Relaxed structures from a DFT study of these cases:
- an O vacancy with added N near the interface of amorphous HfO2 on amorphous Al2O3
- an O vacancy near the interface of amorphous HfO2 on amorphous Al2O3

They can include metastable forms and reference structures, such as a clean host or a free molecule. Learned potentials proposed many of the starting structures, and made any amorphous part.

A periodic cell (Al52Hf40NO157, charge +1, net moment 2 μB), relaxed in r2SCAN:
250
Lattice="11 0 0 0 11 0 0 0 23.3476" pbc="T T T"
Al 7.781 5.761 0
Al 3.31 7.178 0.029
O 0.741 4.537 0.147
Hf 0.051 6.585 0.215
Hf 1.186 9.517 0.339
Hf 4.683 2.309 0.442
O 2.408 0.192 0.545
O 9.653 3.119 0.511
O 3.753 5.469 0.541
O 7.119 7.279 0.652
Hf 8.169 1.858 0.78
Hf 8.075 8.971 1.028
Hf 4.512 10.01 0.972
O 10.07 8.28 1.113
O 1.725 7.621 1.201
O 4.415 7.843 1.344
O 8.593 0.01 1.476
O 7.478 5.002 1.603
O 0.956 1.961 1.665
Hf 5.369 5.846 1.843
O 6.326 9.841 1.76
O 4.419 1.157 2.013
O 5.065 3.776 1.964
O 10.198 5.705 2.031
Hf 0.046 3.796 2.127
O 0.883 9.871 2.365
O 7.079 1.794 2.648
Hf 2.328 0.74 2.728
O 3.44 9.957 2.669
O 1.653 4.435 2.987
Hf 2.891 8.033 3.092
Hf 10.663 8.312 3.111
O 8.454 9.04 3.133
Hf 8.434 5.308 3.343
Hf 7.392 10.896 3.315
O 3.917 6.325 3.353
O 9.531 3.52 3.531
O 6.586 6.492 3.496
Hf 5.279 2.65 3.664
O 1.183 7.17 3.757
O 3.447 1.866 4.099
O 9.428 7.008 4.199
O 7.06 4.008 4.338
O 1.224 0.888 4.41
O 8.929 0.565 4.5
Hf 2.572 5.171 4.531
O 4.478 4.265 4.582
Hf 7.468 7.99 4.726
O 6.321 9.775 4.665
Hf 8.361 2.529 5.031
O 3.207 8.529 4.999
O 10.781 9.159 4.965
O 6.432 1.631 5.231
Hf 10.739 0.12 5.449
O 1.85 3.55 5.514
Hf 5.733 5.593 5.549
O 7.763 6.072 5.686
O 5.729 7.598 5.844
Hf 2.599 1.649 6.026
Hf 4.649 9.341 6.01
O 4.175 0.312 6.063
O 10.124 5.168 6.098
O 1.436 6.103 6.097
Hf 10.631 7.236 6.061
O 10.263 2.082 6.179
O 8.514 8.702 6.229
O 3.874 5.681 6.68
O 1.412 0.061 6.793
O 4.263 2.834 6.858
O 8.146 3.239 6.882
Hf 0.698 4.22 7.013
Hf 5.621 1.337 7.249
O 6.309 5.032 7.442
Hf 8.431 5.181 7.402
O 0.972 8.242 7.363
O 9.898 10.689 7.386
Hf 7.92 9.949 7.601
O 5.885 10.201 7.649
O 7.704 0.951 7.704
Hf 2.629 6.998 7.724
O 1.625 2.509 7.809
O 9.608 7.004 7.814
O 3.75 8.735 7.883
Hf 9.467 1.865 8.076
Hf 4.656 4.221 8.283
Hf 0.669 10.007 8.335
O 10.103 3.877 8.354
O 1.486 5.418 8.495
O 3.909 0.875 8.591
O 5.853 2.696 8.962
O 0.014 0.883 9.318
O 4.097 5.973 9.307
O 8.435 9.379 9.378
Hf 4.361 10.073 9.433
O 8.371 5.555 9.481
Hf 2.271 1.706 9.572
O 3.17 3.599 9.7
O 2.154 10.417 9.696
Hf 9.437 7.487 9.802
O 0.016 8.793 9.941
O 5.809 8.544 9.989
O 9.024 2.336 10.133
O 2.298 7.353 10.081
Hf 9.632 4.276 10.341
O 5.968 0.092 10.355
Hf 2.178 5.252 10.375
O 0.67 3.835 10.658
Hf 4.502 7.304 10.814
Hf 5.601 2.141 10.959
O 10.488 6.164 10.959
Hf 7.267 9.721 11.083
O 3.764 1.435 11.187
O 3.676 9.114 11.221
Hf 10.271 0.91 11.262
O 8.227 7.852 11.34
Hf 1.562 9.038 11.366
O 1.353 1.525 11.477
O 5.268 3.973 11.527
O 8.438 0.231 11.895
O 3.359 5.899 12.108
O 10.967 10.239 12.148
O 5.942 6.654 12.176
Al 0.842 3.172 12.316
N 8.837 4.333 12.41
Al 2.768 1.215 12.679
Al 10.654 6.344 12.743
O 1.088 7.471 12.692
O 6.543 1.826 12.759
O 10.376 2.265 12.777
Al 5.23 5.15 12.783
Al 7.468 7.367 12.912
O 6.894 9.143 12.992
O 0.668 4.872 13.065
O 2.174 10.42 13.092
O 2.263 2.938 13.356
Al 8.098 1.016 13.532
O 9.043 6.618 13.523
Al 2.492 6.686 13.541
O 4.195 0.659 13.675
O 3.502 8.104 13.934
Al 0.347 10.521 13.944
O 6.507 4.445 13.951
Al 5.622 1.453 14.245
Al 8.22 4.208 14.204
Al 3.55 9.982 14.239
O 9.574 0.186 14.395
O 4.497 5.649 14.411
O 8.507 2.51 14.5
O 6.892 0.302 14.704
Al 1.521 4.101 14.687
O 6.708 7.361 14.739
Al 6.794 9.522 14.733
O 0.879 1.09 14.818
Al 10.247 2.025 14.903
O 0.39 9.137 14.936
Al 4.84 7.45 14.96
O 2.025 5.831 15.051
O 10.796 3.804 15.254
Al 5.41 4.43 15.338
O 5.081 9.392 15.257
O 5.243 2.642 15.563
O 8.257 9.125 15.674
O 8.402 5.11 15.779
Al 8.251 7.281 15.832
O 3.088 10.796 15.775
Al 2.168 1.303 16.023
O 2.355 3.161 15.981
O 9.987 6.992 16.224
Al 9.223 10.61 16.221
Al 10.258 5.139 16.419
Al 0.098 8.388 16.43
O 9.89 1.397 16.545
O 4.254 7.158 16.604
Al 2.338 6.232 16.82
O 5.845 4.882 16.983
Al 4.306 10.237 17.006
O 1.627 7.838 17.206
Al 5.572 2.268 17.336
O 0.771 5.408 17.307
Al 7.644 4.766 17.424
O 7.37 7.013 17.436
O 10.395 9.793 17.373
O 7.267 2.89 17.499
O 8.028 0.115 17.56
O 5.377 0.572 17.577
Al 8.635 1.784 17.638
O 2.533 1.52 17.729
Al 5.598 7.492 17.727
Al 2.507 3.351 17.78
O 3.197 5.095 17.923
O 5.524 9.208 17.873
O 9.557 4.439 17.961
O 2.95 10.039 18.206
O 4.43 3.099 18.488
Al 4.887 4.921 18.535
Al 6.74 10.37 18.534
Al 2.079 8.642 18.691
O 1.135 3.499 18.946
Al 0.175 5.025 19.009
Al 10.638 10.397 19.066
Al 2.671 0.491 19.247
O 9.208 2.12 19.239
O 7.602 5.168 19.179
O 5.273 6.572 19.164
Al 7.979 7.041 19.265
O 7.566 8.938 19.386
O 0.835 0.61 19.494
O 9.683 6.964 19.504
O 0.594 9.005 19.57
Al 8.803 3.896 19.662
O 1.095 6.273 19.939
O 3.005 7.949 19.989
O 6.692 0.453 20.085
Al 0.944 2.259 20.184
O 2.704 1.973 20.308
O 5.311 4.458 20.323
O 9.439 10.777 20.313
Al 3.925 3.2 20.426
Al 10.981 7.593 20.424
Al 8.253 1.295 20.531
O 3.773 10.656 20.533
O 10.268 4.306 20.566
Al 2.661 6.327 20.786
O 7.81 3.059 20.897
Al 5.727 6.141 20.983
O 7.228 7.089 20.979
O 2.938 4.545 21.131
Al 7.234 8.836 21.114
Al 3.97 8.909 21.154
Al 5.275 0.331 21.254
O 5.043 2.265 21.45
O 5.647 9.42 21.558
Al 6.356 3.531 21.657
O 4.315 6.993 21.727
O 0.447 2.427 21.902
O 0.093 8.127 22.14
Al 9.582 10.63 22.054
O 8.518 1.019 22.297
Al 10.375 3.901 22.344
O 6.41 5.151 22.411
O 1.932 6.376 22.441
O 8.391 9.342 22.383
O 9.439 5.582 22.734
O 3.109 8.991 22.802
Al 2.497 4.586 22.911
O 0.093 10.97 22.86
O 5.161 0.422 23.04
O 2.81 2.822 23.242
Al 1.331 1.573 23.269
O 6.612 2.757 23.314

A periodic cell (Al52Hf40NO157, charge +2, net moment 1 μB), relaxed in r2SCAN:
250
Lattice="11 0 0 0 11 0 0 0 23.3476" pbc="T T T"
Al 7.79 5.754 0
Al 3.324 7.189 0.05
O 0.743 4.536 0.157
Hf 0.053 6.587 0.254
Hf 1.193 9.536 0.344
Hf 4.677 2.282 0.439
O 2.409 0.203 0.533
O 9.645 3.115 0.515
O 3.765 5.474 0.549
O 7.114 7.273 0.636
Hf 8.158 1.853 0.773
Hf 8.062 8.968 1.024
Hf 4.508 10.017 1.003
O 10.044 8.263 1.129
O 1.721 7.65 1.22
O 4.418 7.846 1.367
O 8.588 0.008 1.458
O 0.956 1.967 1.649
O 7.468 4.996 1.6
O 6.323 9.838 1.775
Hf 5.37 5.836 1.858
O 4.417 1.123 2.005
O 5.055 3.755 1.957
O 10.182 5.677 2.021
Hf 0.046 3.786 2.143
O 0.834 9.933 2.345
O 7.067 1.789 2.628
Hf 2.311 0.745 2.726
O 3.395 9.947 2.678
O 1.647 4.447 2.997
Hf 2.884 8.019 3.118
Hf 10.642 8.385 3.125
O 8.453 9.06 3.138
Hf 8.441 5.312 3.34
Hf 7.394 10.904 3.325
O 3.915 6.312 3.366
O 9.534 3.521 3.546
O 6.59 6.492 3.496
Hf 5.285 2.64 3.661
O 1.146 7.223 3.766
O 3.449 1.861 4.091
O 9.427 7.021 4.187
O 7.064 4.007 4.337
O 1.223 0.899 4.416
O 8.936 0.587 4.5
Hf 2.592 5.141 4.548
O 4.492 4.25 4.585
Hf 7.472 7.993 4.727
O 6.321 9.778 4.666
Hf 8.365 2.543 5.046
O 3.209 8.506 5.025
O 10.763 9.189 4.989
O 6.444 1.625 5.226
Hf 10.737 0.146 5.463
O 1.852 3.533 5.52
Hf 5.745 5.591 5.543
O 7.774 6.072 5.68
O 5.736 7.595 5.844
Hf 2.609 1.64 6.028
Hf 10.644 7.231 6.045
Hf 4.658 9.337 6.014
O 4.185 0.307 6.059
O 10.127 5.164 6.098
O 1.442 6.091 6.084
O 10.272 2.101 6.205
O 8.505 8.703 6.237
O 3.878 5.671 6.669
O 1.417 0.062 6.801
O 4.272 2.828 6.856
O 8.149 3.245 6.901
Hf 0.695 4.21 7.014
Hf 5.628 1.332 7.247
O 0.982 8.239 7.35
O 6.316 5.036 7.438
Hf 8.437 5.192 7.402
O 9.898 10.697 7.398
Hf 7.925 9.951 7.607
O 7.707 0.954 7.713
Hf 2.636 6.996 7.7
O 5.888 10.198 7.653
O 1.629 2.505 7.816
O 9.625 7.005 7.815
O 3.757 8.728 7.89
Hf 9.464 1.875 8.096
Hf 4.67 4.215 8.276
Hf 0.665 9.998 8.329
O 10.11 3.888 8.376
O 1.492 5.422 8.488
O 3.914 0.87 8.587
O 5.859 2.692 8.967
O 0.013 0.883 9.332
O 4.11 5.965 9.306
O 8.437 9.378 9.387
Hf 4.364 10.069 9.429
O 8.364 5.567 9.481
Hf 2.276 1.689 9.564
O 3.178 3.583 9.688
O 2.151 10.414 9.695
Hf 9.424 7.494 9.805
O 0.022 8.777 9.936
O 5.811 8.542 9.99
O 2.311 7.345 10.095
O 9.035 2.354 10.162
O 5.97 0.093 10.354
Hf 9.627 4.302 10.354
Hf 2.216 5.241 10.351
O 0.667 3.906 10.703
Hf 4.503 7.309 10.807
Hf 5.601 2.135 10.959
O 10.404 6.19 11.037
Hf 7.267 9.728 11.083
O 3.765 1.427 11.189
O 3.679 9.117 11.223
Hf 10.283 0.925 11.273
O 8.205 7.85 11.348
Hf 1.567 9.033 11.353
O 1.351 1.565 11.482
O 5.256 3.963 11.533
O 8.452 0.225 11.898
O 3.349 5.887 12.122
O 10.98 10.245 12.14
O 5.919 6.65 12.19
Al 0.833 3.211 12.34
N 8.833 4.354 12.44
Al 2.764 1.231 12.678
O 1.074 7.484 12.707
O 6.554 1.812 12.766
O 10.384 2.281 12.811
Al 5.186 5.146 12.781
Al 10.621 6.39 12.804
Al 7.433 7.391 12.907
O 6.866 9.157 12.992
O 0.623 4.9 13.148
O 2.179 10.425 13.088
O 2.266 2.974 13.363
Al 8.104 0.985 13.534
Al 2.469 6.688 13.539
O 9.02 6.755 13.644
O 4.186 0.675 13.687
O 3.485 8.102 13.937
Al 0.374 10.509 13.933
O 6.466 4.417 13.951
Al 5.632 1.438 14.249
Al 8.159 4.14 14.199
Al 3.551 9.988 14.235
O 9.596 0.166 14.39
O 4.479 5.644 14.426
O 8.514 2.476 14.517
O 6.902 0.284 14.717
Al 1.544 4.11 14.7
O 6.684 7.359 14.732
Al 6.8 9.504 14.742
O 0.904 1.087 14.806
Al 10.268 1.999 14.894
Al 4.842 7.454 14.926
O 0.425 9.129 14.941
O 2.032 5.849 15.089
O 10.848 3.767 15.327
Al 5.377 4.405 15.339
O 5.079 9.383 15.253
O 5.253 2.62 15.575
O 8.293 9.084 15.642
O 8.412 5.082 15.736
Al 8.327 7.219 15.68
O 3.094 10.786 15.782
Al 2.189 1.308 16.007
O 2.4 3.181 15.989
O 10.06 6.929 16.223
Al 9.239 10.583 16.202
Al 10.216 5.077 16.397
Al 0.117 8.374 16.423
O 9.909 1.371 16.539
O 4.256 7.161 16.591
Al 2.54 6.305 16.778
O 5.833 4.893 16.969
Al 4.311 10.225 17.009
O 1.621 7.781 17.244
Al 5.591 2.249 17.342
Al 7.629 4.823 17.41
O 0.747 5.493 17.371
O 7.436 6.941 17.385
O 10.4 9.761 17.367
O 8.037 0.097 17.534
O 7.279 2.898 17.503
O 5.384 0.553 17.584
Al 8.639 1.769 17.613
O 2.518 1.516 17.716
Al 5.663 7.463 17.692
Al 2.557 3.334 17.793
O 5.551 9.179 17.846
O 3.201 5.101 17.91
O 9.535 4.46 17.953
O 2.942 10.03 18.212
O 4.432 3.099 18.466
Al 4.897 4.914 18.54
Al 6.76 10.344 18.512
Al 2.068 8.643 18.718
O 1.087 3.618 18.849
Al 0.029 5.158 19.127
O 5.296 6.572 19.137
Al 10.619 10.405 19.053
Al 2.632 0.51 19.241
O 9.229 2.095 19.219
O 7.589 5.158 19.184
Al 8.027 7.01 19.25
O 7.633 8.9 19.339
O 0.795 0.645 19.461
O 9.763 6.827 19.484
Al 8.753 3.845 19.634
O 0.568 9.007 19.572
O 1.104 6.289 20.005
O 3 7.957 20.005
O 6.696 0.418 20.06
Al 0.848 2.328 20.118
O 2.63 2.062 20.217
O 5.282 4.463 20.32
O 9.428 10.756 20.312
Al 3.897 3.221 20.448
Al 8.248 1.266 20.513
Al 10.99 7.608 20.465
O 3.721 10.7 20.546
O 10.224 4.252 20.563
O 7.744 3.006 20.828
Al 2.679 6.34 20.83
Al 5.749 6.148 20.971
O 7.262 7.092 20.951
Al 7.25 8.841 21.074
Al 5.268 0.326 21.233
O 2.924 4.559 21.153
Al 3.959 8.929 21.157
O 5.011 2.25 21.429
O 5.647 9.421 21.457
Al 6.337 3.516 21.644
O 4.328 6.99 21.725
O 0.443 2.442 21.878
Al 9.578 10.632 22.06
O 0.08 8.141 22.161
O 8.522 1.029 22.281
Al 10.375 3.9 22.367
O 6.448 5.142 22.371
O 8.375 9.347 22.375
O 1.94 6.394 22.478
O 9.453 5.584 22.726
O 3.129 8.995 22.81
O 0.099 10.98 22.842
Al 2.498 4.591 22.935
O 5.168 0.392 23.024
Al 1.323 1.578 23.249
O 2.813 2.82 23.229
O 6.596 2.745 23.29

A periodic cell (Al52Hf40NO157, charge +1), relaxed in r2SCAN:
250
Lattice="11 0 0 0 11 0 0 0 23.3476" pbc="T T T"
Al 7.771 5.755 0.007
Al 3.296 7.182 0.035
O 0.737 4.538 0.154
Hf 0.041 6.587 0.226
Hf 1.182 9.518 0.352
Hf 4.675 2.305 0.454
O 9.65 3.112 0.518
O 3.745 5.473 0.542
O 2.402 0.192 0.556
O 7.126 7.281 0.654
Hf 8.164 1.857 0.8
Hf 4.508 10.01 0.991
O 10.073 8.286 1.13
Hf 8.072 8.972 1.051
O 1.731 7.621 1.186
O 4.411 7.849 1.345
O 8.594 0.011 1.496
O 7.461 4.994 1.606
O 0.955 1.963 1.672
O 6.322 9.846 1.779
Hf 5.345 5.843 1.865
O 4.41 1.156 2.023
O 5.051 3.775 1.967
O 10.178 5.694 2.025
Hf 0.048 3.798 2.143
O 0.886 9.871 2.373
Hf 2.323 0.745 2.743
O 7.068 1.796 2.652
O 3.439 9.961 2.692
O 1.642 4.441 3.012
Hf 2.878 8.036 3.102
Hf 10.65 8.333 3.142
O 8.443 9.038 3.155
Hf 8.428 5.307 3.334
O 3.897 6.324 3.345
Hf 7.388 10.904 3.34
O 9.53 3.525 3.546
O 6.591 6.489 3.515
Hf 5.269 2.659 3.678
O 1.17 7.181 3.728
O 3.433 1.889 4.104
O 9.419 6.995 4.215
O 1.216 0.898 4.421
O 7.069 4.023 4.357
O 8.924 0.584 4.515
O 4.49 4.282 4.587
Hf 2.567 5.179 4.564
O 6.335 9.779 4.703
Hf 7.458 7.977 4.751
O 3.192 8.505 5.021
O 10.775 9.177 4.98
Hf 8.359 2.549 5.055
O 6.423 1.642 5.227
Hf 10.729 0.139 5.47
O 1.831 3.565 5.539
Hf 5.746 5.589 5.597
O 7.754 6.089 5.771
O 5.712 7.601 5.854
O 4.161 0.317 6.05
Hf 2.587 1.664 6.041
Hf 4.633 9.348 6.021
O 1.388 6.122 6.083
Hf 10.548 7.242 6.106
O 10.255 2.119 6.195
O 10.079 5.178 6.179
O 8.549 8.686 6.236
O 3.849 5.688 6.652
O 1.4 0.07 6.804
O 4.254 2.848 6.849
O 8.121 3.255 6.912
Hf 0.657 4.218 7.044
Hf 5.605 1.34 7.244
O 0.912 8.241 7.387
O 9.884 10.704 7.392
O 6.283 5.054 7.515
Hf 8.409 5.17 7.525
Hf 7.914 9.946 7.59
O 7.681 0.947 7.661
Hf 2.608 7.008 7.687
O 5.867 10.201 7.65
O 1.624 2.516 7.815
O 9.539 7.005 7.873
O 3.715 8.759 7.884
Hf 9.418 1.904 8.09
Hf 4.608 4.222 8.302
Hf 0.653 10.019 8.345
O 10.083 3.889 8.45
O 1.499 5.428 8.467
O 3.873 0.894 8.575
O 5.827 2.693 8.945
O 10.987 0.919 9.31
O 4.046 6.016 9.262
O 8.441 9.382 9.361
Hf 4.332 10.1 9.432
Hf 2.252 1.753 9.587
O 8.416 5.5 9.631
O 3.162 3.631 9.732
O 2.13 10.438 9.706
Hf 9.485 7.436 9.839
O 5.789 8.568 9.987
O 10.996 8.828 9.971
O 8.893 2.317 10.097
O 2.276 7.397 10.096
O 5.974 0.11 10.319
Hf 2.086 5.305 10.38
O 0.725 3.741 10.577
Hf 9.619 4.173 10.568
O 10.752 6.108 10.799
Hf 4.458 7.318 10.778
Hf 5.62 2.14 10.933
Hf 7.265 9.73 11.033
Hf 10.255 0.916 11.213
O 3.779 1.427 11.171
O 3.659 9.139 11.225
O 8.224 7.868 11.31
Hf 1.542 9.039 11.381
O 1.356 1.453 11.514
O 5.302 3.971 11.489
O 8.443 0.224 11.889
O 3.406 5.91 12.073
O 5.924 6.657 12.132
Al 0.949 3.12 12.248
O 10.959 10.269 12.171
O 10.256 2.567 12.374
Al 10.777 6.129 12.611
Al 2.81 1.139 12.663
O 6.564 1.832 12.748
N 9.178 4.975 12.713
Al 5.241 5.146 12.74
O 1.073 7.434 12.696
Al 7.401 7.376 12.833
O 1.019 4.854 12.958
O 6.883 9.147 12.963
O 2.171 10.396 13.129
O 9.055 6.5 13.233
O 2.309 2.811 13.377
Al 8.119 1.022 13.508
Al 2.489 6.629 13.514
O 4.252 0.572 13.631
O 6.554 4.43 13.904
O 3.5 8.064 13.934
Al 0.35 10.53 13.945
Al 8.279 4.217 14.145
Al 5.633 1.433 14.212
Al 3.569 9.933 14.235
O 9.594 0.228 14.396
O 8.615 2.528 14.403
O 4.536 5.624 14.39
O 6.923 0.315 14.698
Al 1.619 4.061 14.656
O 6.772 7.326 14.693
Al 6.8 9.541 14.696
O 0.86 1.113 14.834
Al 4.856 7.419 14.943
Al 10.264 2.039 15.023
O 0.365 9.166 14.957
O 2.061 5.804 15.063
O 10.874 3.805 15.215
O 5.109 9.351 15.246
Al 5.47 4.412 15.299
O 5.264 2.626 15.526
O 8.25 9.142 15.659
O 8.426 5.079 15.758
O 3.114 10.795 15.756
Al 8.209 7.331 15.906
Al 2.193 1.3 16.011
O 2.412 3.147 15.982
O 9.959 6.998 16.165
Al 9.224 10.602 16.229
Al 10.268 5.133 16.391
Al 0.093 8.382 16.43
O 9.876 1.387 16.603
O 4.269 7.142 16.593
Al 2.341 6.223 16.817
O 5.871 4.859 16.959
Al 4.292 10.242 17.022
O 1.625 7.835 17.199
Al 5.562 2.26 17.308
O 0.756 5.428 17.302
Al 7.671 4.7 17.399
O 10.379 9.776 17.388
O 7.263 2.855 17.478
O 7.338 7.058 17.451
O 8.016 0.084 17.569
O 5.372 0.57 17.567
O 2.528 1.504 17.723
Al 8.606 1.746 17.684
Al 5.568 7.504 17.744
Al 2.532 3.337 17.786
O 9.563 4.408 17.936
O 3.199 5.092 17.924
O 5.491 9.214 17.906
O 2.924 10.036 18.201
O 4.432 3.093 18.467
Al 4.901 4.912 18.517
Al 6.727 10.359 18.558
Al 2.065 8.633 18.694
O 1.136 3.495 18.928
Al 0.178 5.021 18.998
O 7.608 5.154 19.142
Al 10.63 10.389 19.083
O 5.269 6.559 19.164
Al 2.658 0.486 19.251
O 9.194 2.115 19.262
Al 7.963 7.031 19.268
O 7.555 8.933 19.403
O 0.825 0.612 19.5
O 9.672 6.954 19.486
O 0.584 8.995 19.578
Al 8.805 3.895 19.671
O 1.091 6.272 19.93
O 3.005 7.947 19.983
O 6.684 0.461 20.089
Al 0.94 2.267 20.185
O 2.702 1.98 20.293
O 5.316 4.445 20.313
O 9.43 10.773 20.326
Al 3.927 3.201 20.432
Al 10.965 7.579 20.426
O 3.765 10.656 20.528
Al 8.243 1.294 20.56
O 10.276 4.302 20.561
Al 2.655 6.326 20.786
O 7.815 3.069 20.917
Al 5.711 6.13 20.99
O 7.22 7.07 20.976
O 2.94 4.545 21.131
Al 7.227 8.818 21.132
Al 3.961 8.908 21.157
Al 5.265 0.328 21.261
O 5.038 2.262 21.453
O 5.641 9.417 21.551
Al 6.352 3.524 21.671
O 4.306 6.992 21.726
O 0.446 2.428 21.904
O 0.065 8.114 22.139
Al 9.572 10.62 22.069
O 8.507 1.009 22.315
Al 10.37 3.901 22.354
O 6.397 5.146 22.415
O 1.923 6.374 22.436
O 8.38 9.335 22.398
O 9.429 5.574 22.733
O 3.103 8.995 22.799
Al 2.491 4.588 22.914
O 0.086 10.967 22.864
O 5.148 0.415 23.045
O 2.806 2.822 23.241
Al 1.325 1.573 23.278
O 6.605 2.748 23.321
